{"formula": "six-coordinated surface site of ScF3(100)", "case": "reaction ScBr* + 2 F* → Sc vacancy + ScF2Br(g) at a top Sc atom (originally bonded to 6 F), 1.62 nm² surface cell", "xc": "rev-vdW-DF2//r2SCAN+rVV10", "remark": "not checked against measurements; includes a rearrangement of the surface; the vacancy's form may be peculiar to r2SCAN+rVV10", "desorption energy (E_des) of the etch product [eV]": 4.40}
{"formula": "clean α-Al2O3(0001) surface", "case": "reaction SiH3* → SiH2* + H* (further dissociation; following SiH3(NiPr2) → SiH3* + NiPr2*; the grafted Si is bonded to one O of the surface), 1.37 nm² surface cell", "xc": "transition-state theory on rev-vdW-DF2//r2SCAN+rVV10", "remark": "not checked against measurements", "lg(k/s⁻¹) at 100 °C": 8.6, "lg(k/s⁻¹) at 200 °C": 9.3, "lg(k/s⁻¹) at 300 °C": 9.8, "lg(k/s⁻¹) at 400 °C": 10.1}
{"formula": "sublimation Rh2(C11H19N2)4(s) → Rh2(C11H19N2)4(g) (C11H19N2 has SMILES CC(C)(C)c1cc(C(C)(C)C)[n-]n1)", "case": "2 formula units per primitive cell of the C2/c molecular crystal", "xc": "rev-vdW-DF2", "remark": "this method missed its lab check on differences between like compounds; probably too high, as the crystal has no thermal expansion or disorder", "sublimation entropy ΔS_sub at 298 K and 1 bar [J/(mol K)]": 252}
{"formula": "an extra Pt atom in amorphous Ni60Nb40", "case": "relaxed from the largest voids, mean over sites", "xc": "RPBE on r2SCAN geometries", "remark": "the same calculation in r2SCAN missed its lab check; a learned potential made the glass; single hops understate the barrier to diffusion", "minimum single-hop barrier [eV]": 1.36}